DFT results

Compound & Method & Result \\
\hline
asymmetric 35.4° grain boundary (1 -4 1)/(-11 -4 5) (Σ27) in CsCl-type NiAl & DFT (r2SCAN) & areal excess volume 0.37 Å; nearest-neighbor Al-Al distance (shortest) 2.53 Å; closest Al-Ni approach 2.30 Å; nearest-neighbor Ni-Ni distance (shortest) 2.30 Å \\
asymmetric 46.8° grain boundary (1 -12 8)/(14 -3 2) (Σ19) in L12 Al3Sc & DFT (r2SCAN) & areal excess volume 0.33 Å; nearest-neighbor Al-Al distance (shortest) 2.53 Å; closest Al-Sc approach 2.64 Å; nearest-neighbor Sc-Sc distance (shortest) 3.11 Å \\